First-principles data

Within DFT (r2SCAN), Mg2HfB6 (Cmmm) is found to have a ρph(300 K) along the best-conducting direction (r2SCAN) of 6.87 μΩ cm.
Within r2SCAN+rVV10, Bi2SnTe4 (R-3m) is found to have a ΔHf of -0.28 eV per atom. In experiments on Bi2SnTe4 (R-3m), the formation enthalpy is -170.5 kJ/mol (298 K, EMF).
Within r2SCAN+U, MgNiP2O7 (P1) is found to have a ρ_calc of 3.62 g/cm³ and a ΔE vs. competing phases of 22 meV atom⁻¹.
a (100)-oriented Ni2AlO4 surface (Fd-3m) was studied in DFT (r2SCAN), where its surface energy equals 1.20 J m-2.
Within DFT (r2SCAN), YZr5N4 (C2/m) is found to have a phonon-limited resistivity along the most conductive direction at 300 K of 29.33 μΩ cm.
Within DFT (r2SCAN), TiTaCNBr2 (Pmm2) is found to have a volume per atom of 20.1 Å^3/atom.
Within HSE06 with spin-orbit coupling, zirconium monosilicide (F-43m) is found to have an offset of the lowest direct bandgap above the fundamental bandgap (HSE06 hybrid functional with spin–orbit interaction) of 0.00 eV and a SOC-induced band gap narrowing (HSE06) of 0.06 eV.
Within AMSET without the carriers' screening of phonons (r2SCAN's bands fitted to HSE06's, with spin-orbit coupling), Ge3Te2Se (P3m1) (temperature: 900, bands: hse06, carriers: electrons, doping: 19) is found to have a fraction of electron scattering due to polar phonons in the pure crystal at 900 K of 71 %, a Fröhlich scattering rate for electrons in the pristine material at 900 K of 52.8 per ps and a thermoelectric power from AMSET for 10¹⁹ electrons/cm³ at 900 K of -367 μV/K.